Calculated properties

Formula & Space group & Case & Functional & Remark & Result \\
\hline
CoRhSnTi & No. 216 & Zn$_{\mathrm{Sn}}$, 1/8 substitution & r2SCAN+rVV10 & not the ground state & mean density of states in a window of roughly ±0.4 eV centred on E$_{F}$ 0.284 states/eV per atom; spin polarisation near the Fermi level 83.62 %; total magnetization of the cell 14 μ_B; highest spin magnetic moment among all atomic sites 1.573 μ_B \\
Ag$_{3}$Au$_{3}$In$_{2}$ & No. 156 & Ag$_{\mathrm{In}}^{×}$ (next to 3 Ag and 6 In), 32-atom host supercell & HSE06 & - & mean density of states in a window of roughly ±0.4 eV centred on E$_{F}$ 0.258 states/eV per atom \\